Simulation summary

- ordered Sb2S0.5Se2.5 (C2/m): r²SCAN ρ 5.159 g/cc, mean NN distance 2.644 Å, lattice parameter b 4.055 Å, unit-cell edge length c 7.951 Å, cell angle beta (conventional cell) 100.4 °, average Sb-site bond length (6 nearest neighbors) 2.915 Å
- BeOsGe (I4mm): r²SCAN ρ 12.40 g/cc, mean NN distance 2.487 Å, length of lattice vector a 3.051 Å, unit-cell edge length c 7.823 Å, average Ge-site bond length (10 nearest neighbors) 2.550 Å
- ordered YHf0.75Zr0.25Sb (C2/m): r²SCAN ρ 8.097 g/cc, mean NN distance 3.054 Å, length of lattice vector a 6.032 Å, lattice parameter b 16.56 Å, unit-cell edge length c 6.032 Å, cell angle beta (conventional cell) 90.32 °
- ZrWS2Te2 (P3m1): r2SCAN+rVV10 ρ 6.878 g/cc, mean NN distance 2.602 Å, length of lattice vector a 3.533 Å, unit-cell edge length c 13.27 Å, average W-site bond length (6 nearest neighbors) 2.609 Å
- BaAuSi (P-6m2): r²SCAN ρ 7.369 g/cc, mean NN distance 2.851 Å, length of lattice vector a 4.341 Å, unit-cell edge length c 5.004 Å, average Ba-site bond length (12 nearest neighbors) 3.541 Å
- W2NiPt (Pmmm): r²SCAN ρ 18.07 g/cc, mean NN distance 2.607 Å, length of lattice vector a 2.680 Å, lattice parameter b 3.984 Å, unit-cell edge length c 5.349 Å, average Ni-site bond length (12 nearest neighbors) 2.703 Å
- Ga4In2N4SbP (Cm): r²SCAN ρ 6.189 g/cc, mean NN distance 2.103 Å, length of lattice vector a 6.067 Å, lattice parameter b 11.70 Å, unit-cell edge length c 5.997 Å, cell angle beta (conventional cell) 115.2 °
- CaLa2InN (P4/mmm): r²SCAN ρ 5.673 g/cc, mean NN distance 2.733 Å, length of lattice vector a 5.132 Å, unit-cell edge length c 4.965 Å, average Ca-site bond length (2 nearest neighbors) 2.483 Å
- La2YC3O9F3 (Amm2): r²SCAN ρ 4.674 g/cc, mean NN distance 1.619 Å, length of lattice vector a 4.878 Å, lattice parameter b 12.25 Å, unit-cell edge length c 7.179 Å, mean bond length at the La site for 11-fold coordination 2.612 Å
- In5GaAs3PSb2 (P1): r²SCAN ρ 5.446 g/cc, mean NN distance 2.585 Å, length of lattice vector a 6.150 Å, lattice parameter b 6.151 Å, unit-cell edge length c 9.709 Å, mean bond length at the P site for 4-fold coordination 2.556 Å
- NaBHfO4 (I-4): HSE ρ 4.766 g/cc, mean NN distance 1.671 Å, length of lattice vector a 5.065 Å, unit-cell edge length c 7.504 Å, average Hf-site bond length (4 nearest neighbors) 1.946 Å
- ZrInSn2 (P4/mmm): r²SCAN ρ 7.844 g/cc, mean NN distance 3.151 Å, length of lattice vector a 4.781 Å, unit-cell edge length c 4.107 Å, average Sn-site bond length (12 nearest neighbors) 3.228 Å
- VMo (P4/mmm), 3 + 3 superlattice: r²SCAN ρ 8.460 g/cc, mean NN distance 2.644 Å, length of lattice vector a 3.079 Å, unit-cell edge length c 9.123 Å, mean bond length at the Mo site for 8-fold coordination 2.679 Å, mean bond length at the V site for 8-fold coordination 2.633 Å
- Na2GeN2 (I4/mmm): r²SCAN ρ 2.992 g/cc, mean NN distance 1.976 Å, length of lattice vector a 3.616 Å, unit-cell edge length c 12.44 Å, average Ge-site bond length (2 nearest neighbors) 1.690 Å
- Sc2GaN3 (Immm): GGA-PBEsol ρ 5.226 g/cc, mean NN distance 2.169 Å, length of lattice vector a 3.111 Å, lattice parameter b 4.467 Å, unit-cell edge length c 9.222 Å, average Ga-site bond length (6 nearest neighbors) 2.182 Å
- Cs2ScAlTe4 (C2): r²SCAN ρ 4.016 g/cc, mean NN distance 2.996 Å, length of lattice vector a 8.455 Å, lattice parameter b 13.62 Å, unit-cell edge length c 6.628 Å, cell angle beta (conventional cell) 113.2 °
- Cd2Ag3 (Immm): r²SCAN ρ 9.892 g/cc, mean NN distance 2.934 Å, length of lattice vector a 3.013 Å, lattice parameter b 4.084 Å, unit-cell edge length c 14.96 Å, average Cd-site bond length (12 nearest neighbors) 2.969 Å
- Ca3In2Al (P4/mmm): r²SCAN ρ 3.814 g/cc, mean NN distance 3.273 Å, length of lattice vector a 3.794 Å, unit-cell edge length c 11.40 Å, average In-site bond length (14 nearest neighbors) 3.524 Å
- HfV2In4 (I4/mmm): r²SCAN ρ 9.122 g/cc, mean NN distance 2.828 Å, length of lattice vector a 6.982 Å, unit-cell edge length c 5.524 Å, average In-site bond length (9 nearest neighbors) 2.877 Å
- In4S4TeSe (C2/m): HSE ρ 5.071 g/cc, mean NN distance 2.624 Å, length of lattice vector a 6.603 Å, lattice parameter b 12.54 Å, unit-cell edge length c 6.600 Å, cell angle beta (conventional cell) 107.9 °
- TiPt2Se3Te3 (P3m1): r2SCAN+D3(BJ) ρ 8.258 g/cc, mean NN distance 2.623 Å, length of lattice vector a 3.802 Å, unit-cell edge length c 16.99 Å, average Ti-site bond length (6 nearest neighbors) 2.765 Å
- ordered Mg0.2Hg0.8Se (I-4m2): r²SCAN ρ 7.027 g/cc, mean NN distance 2.647 Å, length of lattice vector a 4.352 Å, unit-cell edge length c 30.48 Å, average Se-site bond length (4 nearest neighbors) 2.657 Å
- Mg3Pd6Ag2Au (C2/m): r²SCAN ρ 9.832 g/cc, mean NN distance 2.764 Å, length of lattice vector a 9.439 Å, lattice parameter b 5.844 Å, unit-cell edge length c 6.921 Å, cell angle beta (conventional cell) 95.96 °
- TaZn2Sb (I-4m2): r²SCAN ρ 10.62 g/cc, mean NN distance 2.783 Å, length of lattice vector a 3.935 Å, unit-cell edge length c 8.751 Å, average Ta-site bond length (12 nearest neighbors) 2.889 Å
- ordered Pd3Te0.5Se1.5 (R3): r²SCAN ρ 8.525 g/cc, mean NN distance 2.564 Å, length of lattice vector a 6.553 Å, unit-cell edge length c 15.76 Å, mean bond length at the Te site for 6-fold coordination 2.652 Å, mean bond length at the Se site for 6-fold coordination 2.566 Å
- HfInTe2 (R-3m): r²SCAN ρ 6.758 g/cc, mean NN distance 2.982 Å, length of lattice vector a 3.911 Å, unit-cell edge length c 30.53 Å, average Te-site bond length (3 nearest neighbors) 2.870 Å
- CsGaTe2 (C2/c): r²SCAN ρ 4.518 g/cc, mean NN distance 2.982 Å, length of lattice vector a 8.278 Å, lattice parameter b 13.31 Å, unit-cell edge length c 6.727 Å, cell angle beta (conventional cell) 114.7 °
- In3B2P2As3 (R3m): r²SCAN ρ 5.056 g/cc, mean NN distance 2.273 Å, length of lattice vector a 3.891 Å, unit-cell edge length c 49.04 Å, average B-site bond length (4 nearest neighbors) 2.244 Å
- Cs2HgCl (Cmcm): r²SCAN ρ 4.388 g/cc, mean NN distance 3.348 Å, length of lattice vector a 5.035 Å, lattice parameter b 29.57 Å, unit-cell edge length c 5.102 Å, average Cl-site bond length (6 nearest neighbors) 3.552 Å
- SbNO (Cc): r²SCAN ρ 4.177 g/cc, mean NN distance 1.937 Å, length of lattice vector a 7.786 Å, lattice parameter b 7.844 Å, unit-cell edge length c 5.259 Å, cell angle beta (conventional cell) 131.3 °
- Y4ZrSc3P4 (C2/m): r²SCAN ρ 4.674 g/cc, mean NN distance 2.864 Å, length of lattice vector a 5.720 Å, lattice parameter b 15.33 Å, unit-cell edge length c 5.720 Å, cell angle beta (conventional cell) 90.09 °
- Rh3Al5 (Fmm2): r²SCAN ρ 6.466 g/cc, mean NN distance 2.501 Å, length of lattice vector a 5.799 Å, lattice parameter b 7.155 Å, unit-cell edge length c 10.98 Å, average Rh-site bond length (12 nearest neighbors) 2.731 Å